DFT results

Task: estimate the rev-vdW-DF2 result for the reaction HCOOH* + Cl* → HCOO* + HCl* on the Rh(100) surface (remark: this method missed its lab check; freeing the products takes more than this barrier; probably too high; no saddle, and the path may rise further; a reactant or product has no intact minimum).
Answer: energy of the proposed path's top above the separately adsorbed reactants 1.03 eV

Q: What does rev-vdW-DF2 give for the ALD surface step MoBr₄* + H* → MoBr₃* + HBr* on Mo(110) with 10.7 nm⁻² of preadsorbed H (1.12 nm² surface supercell) (remark: this method missed its lab check on clean surfaces' barriers; it may split as it lands; the barrier may be too high, as the path starts above the reactants' lowest state; no saddle, and the path may rise further)?
A: The energy of the proposed path's top above the separately adsorbed reactants is 3.24 eV.

Task: estimate the r2SCAN+rVV10//rev-vdW-DF2 result for the surface step H₂O* + Cl* ⟶ HCl* + OH* on NiAl(100) terminated by Al (remark: the same calculation in rev-vdW-DF2 missed its lab check; freeing the products takes more than this barrier; a lower minimum lies just before the saddle; no saddle, and the path may rise further; a reactant or product has no intact minimum).
Answer: energy of the proposed path's top above the separately adsorbed reactants 0.92 eV